Compound	System	Theory	N-Br distance (center to ligand) [Å]	Br-N-Br angle [degrees]
gaseous NBr3⁺	doublet, cation of: nitrogen tribromide	ωB97X-D3(BJ)	1.803	120